Cu2SiS3 (010) on a silica (100) [I-42d] substrate by r2SCAN+rVV10 with HSE06 band edges => valence band offset Ev(Cu2SiS3) − Ev(SiO2) 4.53 eV, conduction band offset Ec(Cu2SiS3) − Ec(SiO2) -0.79 eV
SiGe (110) on a zinc aluminate (110) substrate by r2SCAN+rVV10 with HSE06 band edges => valence band offset Ev(SiGe) − Ev(ZnAl2O4) 3.97 eV, conduction band offset Ec(SiGe) − Ec(ZnAl2O4) -1.06 eV
Fm-3m Rb2Se(111) on P42/mnm MnF2(101) by r2SCAN+rVV10 with HSE06 band edges => valence band offset Ev(Rb2Se) − Ev(MnF2) 1.07 eV, conduction band offset Ec(Rb2Se) − Ec(MnF2) -1.12 eV
SrCaSi (001) on a CaAgAs (10-10) substrate by r2SCAN+rVV10 with HSE06 band edges => valence band offset Ev(SrCaSi) − Ev(CaAgAs) -0.31 eV